At the transition-state theory on CCSD(T)//PBE0-D3(BJ) level, the gas-phase reaction Hf(vinyl)Cl3 → HfHCl3 + C2H2 (remark: not checked against measurements; the saddle lies below the separated products) shows a log10 of the high-pressure rate constant in s⁻¹ (200 °C) of -6.4, a log10 of the high-pressure rate constant in s⁻¹ (300 °C) of -3.0 and a log10 of the high-pressure rate constant in s⁻¹ (400 °C) of -0.5.
At the PBEsol level, Al lattice sites left vacant at random in cubic RhAl (rhodium aluminide) (Pm-3m) (defect-to-lattice-site ratio 2.8:100, corresponding to 6% of the aluminum positions) shows a typical distance from Al to the nearest Al of 2.93 Å, a typical distance from Al to the nearest Rh of 2.53 Å and a typical distance from Rh to the nearest Rh of 2.95 Å.